{"formula": "ordered Zr0.5Ti0.5Sn0.5Si0.5O4", "sg": "I-4m2, #119", "xc": "HSEsol", "remark": "doubtful: it includes the strain energy of another functional's geometry", "mixing energy relative to Zr2SnSiO8 and Ti2SnSiO8 in the I-4m2 structure [meV atom⁻¹]": 42.30}